Computed values

## β-Si3N4(0001) with 6.0 × 10¹⁴ cm⁻² OH and 6.0 × 10¹⁴ cm⁻² NH, dicarbonyl(cyclopentadienyl)(ethyl)ruthenium adsorbed, 10 Pa gas pressure, 1.50 nm² cell
transition-state theory on ωB97M-V//r2SCAN+rVV10 results
remark: not checked against measurements; the slab has a lower form
common logarithm of the fraction of sites occupied by the intact molecule at equilibrium at 250 °C, disregarding reactions: -7.2

## amorphous SiO2 with 4.1 OH per 100 Å² of surface, TaCl5 adsorbed, 10 Pa gas pressure, 1.45 nm² cell
transition-state theory on optB88-vdW//r2SCAN+rVV10 results
remark: not checked against measurements; one patch of a glass that a learned potential made; the slab has a lower form
common logarithm of the fraction of sites occupied by the intact molecule at equilibrium at 250 °C, disregarding reactions: -3.1

## pristine Ru(0001), tricarbonyl(trimethylenemethane)ruthenium adsorbed on a full inhibitor layer of trimethylamine (bound by NMe3 → C3H8N* + ½ H2; 3.2 per nm²), 10 Pa gas pressure, 1.57 nm² cell
transition-state theory on r2SCAN+rVV10 results
remark: not checked against measurements; it binds more strongly between the inhibitors; rates may be too high at low temperature; with estimated vibrations
common logarithm of the fraction of sites occupied by the intact molecule at equilibrium at 250 °C, disregarding reactions: -7.8